Crystal, Case, Method, Remark, Result
short-circuited TiC(111)/AlN(0001)/TiC(111) capacitor with a wurtzite film and C-terminated electrodes, "t_FE = 8 cation layers, TiC (rock salt) strained to the FE, abrupt interfaces, single domain", r2SCAN+rVV10, not checked against measurements, electric field in the film perpendicular to the interfaces (positive in the polarisation direction) 15.5 MV/cm
anatase TiO2 with 2 Bi for Ti and 1 O vacancy in 12 formula units, "lowest arrangement found, stress-free, space group P1, the ideal anatase cell's axes a ≤ b, single domain at 0 K and fixed strain", r2SCAN+rVV10 with PBEsol's Born charges and ε∞, this method missed its lab check; the anatase cell is partly reconstructed, "relative permittivity ε_r in the b direction from the D–E chord between ±1 MV/cm 29.2; b-axis induced polarization at E = 1 MV/cm (stiffer bias polarity) 2.46 μC cm⁻²; volumetric capacitive energy density at 1 MV cm⁻¹ along b, for the field sign giving the smaller induced polarization 1.22 J/cm³; change in polarization on applying 1 MV/cm along the softer of the ±b directions 2.54 μC cm⁻²; energy storage density at 1 MV/cm along b, in the softer direction 1.28 J/cm³"